DFT (r2SCAN) run on GeTe (R3m), polar rhombohedral structure, in shear on (11-20) along [-1101], other stresses relaxed finished: interatomic distance of the most elongated Ge-Te neighbor pair at 0% applied shear strain = 3.297 angstrom, interatomic distance of the most elongated Ge-Te neighbor pair at 1.4% applied shear strain = 3.343 angstrom, interatomic distance of the most elongated Ge-Te neighbor pair at 3.5% applied shear strain = 3.421 angstrom, interatomic distance of the most elongated Ge-Te neighbor pair at 5.2% applied shear strain = 3.488 angstrom
hybrid DFT (HSE06) run on Si-site C complexed with F in the vicinity of the interface between SiO2 and basal-plane 4H-SiC, at a depth of 0.8 Å in 4H-SiC, measured from interface 1 between its Si face (0001) and SiO2 (remark: one site in one model; one charge is only metastable; this method missed its lab check) finished: E(0/-1) − EV in terms of the 4H-SiC valence band edge = 4.05 eV
rev-vdW-DF2 on r2SCAN+rVV10 geometries run on a-GeO2, one Ar atom, lowest-energy interstitial site of one cell, centre 2.87 Å from the nearest pristine host atom, shortest contact with the host Ar···O 2.99 Å (remark: not checked against measurements; a learned potential made the glass) finished: solution energy E_sol (gas-phase reference, negative = bound) = -0.16 eV
DFT (r2SCAN) run on Ti substituting for Zr in amorphous Cu50Zr50, mean value over the sites sampled (remark: not checked against measurements; a learned potential made the glass; only 1 site gave a value) finished: formation energy of the substitutional atom, bulk Ti and Zr references = 0.20 eV
hybrid DFT (HSE06) run on diamond-cubic germanium, Pt(i) defect, charge-neutral (remark: from a small supercell, whose images affect the defect strongly; rough, as an atom is too loosely held to be harmonic) finished: spring constant along the Pt–Ge axis for each of the 6 nearest Ge atoms = 4.9 eV/Å²
HSE06 on r2SCAN geometries run on amorphous In-Ga-O with In:Ga = 2:1, H atom (neighbours Ga at 1.74 Å (which has 5 O), In at 1.90 Å (4 O); nearest O at 2.63 and 2.66 Å) at an O vacancy holding one H (charge -1; as H on metal; the missing O was bonded to 2 In and 1 Ga; nearest metals Ga at 1.8 Å, In at 2.0 Å, In at 2.4 Å, In at 3.4 Å and In at 3.5 Å) (remark: such values missed their lab check, which had only other elements; a learned potential made the glass; it may ionize in a larger cell; metals trap two of the electrons, and in HSE06 such forms are almost never as stable as charge +1; includes a lasting rearrangement of the glass) finished: nuclear quadrupole coupling constant C_Q of ²H = 0.059 MHz, EFG asymmetry parameter η = 0.19
r2SCAN+rVV10 run on InGaZnO4 (amorphous, surface OH: 6.9 nm⁻²), band of the Ga-O stretch of OH bonded to Ga (the lower in wavenumber of 2 such; one mode per cell) at the reacting site before the step O-H* + O-ZnEt* → (O)2Zn* + C2H6 (earlier: ZnEt2 binds at O-H and loses Et as C2H6), supercell cross-section 1.2 nm² (remark: such values missed their lab check in r2SCAN+rVV10; one small patch, and a learned potential made the glass) finished: harmonic frequency = 622 cm-1
r2SCAN+rVV10 run on Pt(111)/w-Al0.67Sc0.33N(0001)/Pt(111) capacitor in short circuit, 8 cation planes thick, ordered alloy with zigzag chains of the rarer cation, fcc Pt strained to fit the film, single domain, with In in place of all the outermost cations at its top interface, polarized away from the top interface (remark: not checked against measurements; an interface reacted) finished: n-type Schottky barrier shift at the top interface with respect to the stoichiometric case = 0.65 eV
r2SCAN ΔSCF on r2SCAN+rVV10 geometries run on adsorbate-free β-Si3N4(10-10), F atom (bonded to Si of the surface; one of 2 alike) of reacted WF6 (split into F4W (on N) and 2 × F (on Si)), 0.76 nm⁻² coverage (remark: not checked against measurements; other products may be lower) finished: EB(F 1s) − EB(F 1s, F bonded to W in WF6 gas) = -1.32 eV, initial-state term of ΔEB(F 1s) relative to F attached to W in WF6 gas = -0.94 eV, final-state effect on the F 1s core-electron binding energy shift from F bonded to W in gaseous WF6 = -0.38 eV
LAK on r2SCAN geometries run on amorphous In-Ga-O with In:Ga = 3:1, Ga atom (bonded to 5 O; 3.98 Å from the defect) at interstitial H (charge +1; as a hydroxyl; nearest metals In at 2.6 Å, In at 2.6 Å, In at 2.6 Å, In at 2.8 Å and In at 3.2 Å) (remark: such values missed their lab check; a learned potential made the glass; includes a lasting rearrangement of the glass) finished: NQCC C_Q for Ga-71 = 21.9 MHz
rev-vdW-DF2 run on atomic Al adsorbed on Al/Ni-terminated NiAl(110) precovered with 5.3 Al(CH3) per nm², 0.94 nm² cell (remark: this method missed its lab check on clean surfaces) finished: formation energy, Al(s) reference = 0.07 eV, adsorption energy penalty vs. the clean surface (positive = weaker binding) = -0.11 eV
DFT (r2SCAN) run on rhombohedral LaAlO3 (R-3c), Sr on La's site next to a vacancy of O, charge +1, atom: O with 2 Al at 1.86 to 1.95 Å, 3 La at 2.65 to 2.70 Å and 1 Sr at 2.78 Å, 2.6 Å from the defect finished: O Bader charge q (ground state) = -1.58 e, Δq_Bader(O) relative to the pristine bulk = -0.03 e